Calculations on CHNHCHC adsorbed on Ni(111) with r2SCAN+rVV10//rev-vdW-DF2 (remark: the same calculation in rev-vdW-DF2 missed its lab check) yield a formation energy (against CH4(g), NH3(g) and H2(g)) of 4.50 eV.
With r2SCAN-D4//ωB97X-D3(BJ), we obtain for the gas-phase dissociation AlMe(Me-amd) → AlMe + Me-amd (Me-amd: N,N'-dimethylacetamidinato) (remark: not checked against measurements) a bond dissociation energy at 0 K of 3.53 eV.
Calculations on gaseous RuF3 with ωB97M-V//PBE0-D3(BJ) yield an energy of the doublet relative to the quartet of 34.8 kJ/mol.
Calculations on one Na atom on a substrate-free 1H-TaS2 single layer with an isolated S vacancy in the upper atomic plane of S (adsorption site on approach from below) with rev-vdW-DF2 yield a Bader charge of Na of 0.90 e, a Hirshfeld moment of Na of 0.00 μB, a net spin moment of 0 μB and a shortest Na-S distance of 2.74 Å.